First-principles data

When Bi4Se5S (space group Pm) is calculated with PBE+D3(BJ), the energy of formation is -0.41 eV per atom. We ran PET-OMAD-S (machine-learned potential) on S1 Se2 Zn3 (space group P6₃mc) and found that its energy of formation is -0.71 eV per atom. When Ge1 Ni1 Pt1 Si1 (space group Pmn2₁) is calculated with GGA-PBE (remark: doubtful: it includes the strain energy of another functional's geometry), the energy of formation is -0.44 eV per atom. When TiO2 (space group Pnma) is calculated with PBE+rVV10L (remark: doubtful: it includes the strain energy of another functional's geometry), the energy of formation is -3.05 eV per atom. In experiments on TiO2 (phase not stated), the formation enthalpy is -3.264 eV/atom (298 K).